First-principles data

compound; space group; method; mean atomic volume [A^3/atom]
IrNiPtTi; Pmmm; PET-OMat-S (machine-learned potential); 13.9